Computed values

At the DFT-r2SCAN level, gold vanadium sulfide (AuVS₂) (P6₃/mmc, no. 194) shows a mean vibrational wavenumber of the Au sublattice of 77 1/cm, a mean vibrational wavenumber of the V sublattice of 284 1/cm and a mean vibrational wavenumber of the S sublattice of 329 1/cm.

According to DFT-r2SCAN, scheelite-type ThGeO₄ has a mean vibrational wavenumber of the Th sublattice of 126 1/cm, a mean vibrational wavenumber of the Ge sublattice of 295 1/cm and a mean vibrational wavenumber of the O sublattice of 438 1/cm.

According to DFT-r2SCAN, DyPdBi (F-43m) has a mean vibrational wavenumber of the Dy sublattice of 105 1/cm, a mean vibrational wavenumber of the Pd sublattice of 116 1/cm and a mean vibrational wavenumber of the Bi sublattice of 95 1/cm.

At the DFT-r2SCAN level, Zn₂GeSe₄ (I4̄2m, no. 121) shows a mean vibrational wavenumber of the Zn sublattice of 144 1/cm, a mean vibrational wavenumber of the Ge sublattice of 203 1/cm and a mean vibrational wavenumber of the Se sublattice of 152 1/cm.

According to DFT-r2SCAN, B2 YIr (Pm-3m) has an average phonon wavenumber of 129 1/cm, a θ_D (from mean phonon frequency) of 248 K, a maximum phonon gap width Δω_max of 0 1/cm, a zero-point energy (ZPE) of 24.0 meV per atom and a constant-volume specific heat capacity at 298 K of 0.171 kJ/(kg K).

At the DFT-r2SCAN level, Ba2ZnRhO6 (Fm-3m) shows a mean vibrational wavenumber of the Ba sublattice of 109 1/cm, a mean vibrational wavenumber of the Zn sublattice of 156 1/cm, a mean vibrational wavenumber of the Rh sublattice of 262 1/cm and a mean vibrational wavenumber of the O sublattice of 358 1/cm.

At the DFT-r2SCAN level, CaCO₃ (P321, no. 150) shows a mean vibrational wavenumber of the Ca sublattice of 215 1/cm, a mean vibrational wavenumber of the C sublattice of 1010 1/cm and a mean vibrational wavenumber of the O sublattice of 495 1/cm.

According to r2SCAN+rVV10, zirconium ruthenium iodide (ZrRuI₆) (P31m, no. 157) has a mean vibrational wavenumber of the Zr sublattice of 157 1/cm, a mean vibrational wavenumber of the Ru sublattice of 168 1/cm and a mean vibrational wavenumber of the I sublattice of 91 1/cm.